DFT results

Compound & Symmetry & System & Method & Computed smallest direct gap [eV] \\
\hline
AgCNSe & Pnnm, no. 58 & (010) in-plane biaxial strain of +2.4%, no out-of-plane cell relaxation & HSE12 & 3.415 \\
Ba$_4$Ge$_3$O$_{12}$Sn & P1, no. 1 & (001) in-plane biaxial strain of -1% & TASK & 4.658 \\